Computed values

crystal & symmetry & system & theory & remark & result \\
\hline
α-YSF (101) & - & terminated by S over F & r2SCAN meta-GGA & - & out-of-plane displacement of outer sulfur atoms (positive away from the slab centre) 0.01 angstrom \\
Na3(HSO4)(SO4) & P21/c & (010) surface, ending in half a plane of Na over O & r2SCAN meta-GGA & - & average surface energy 0.39 J/m²; energy of occupied surface states above the valence band maximum 0.14 eV; tensile surface stress averaged over both faces and all in-plane directions -0.2 N/m \\
α-La$_{2}$WO$_{6}$ & - & Cl on the O site, site 2a at 0 0.45 0.54 & r²SCAN with HSE06 band edges & further charges may be stable & unpaired electron count at charge +1 0.00; unpaired electron count at charge 0 1 \\
K$_{2}$SrCu(NO$_{2}$)$_{6}$ (100) & Fmmm, No. 69 & terminated by 2 O over SrCuN$_{4}$O$_{4}$, from the bulk band edges & r2SCAN meta-GGA & - & ionization potential (IP) 5.39 eV \\